First-principles data

KAlSe2O8 in C2/m was studied in SevenNet-0 (machine-learned potential), where its energy of formation equals -1.4 eV/atom.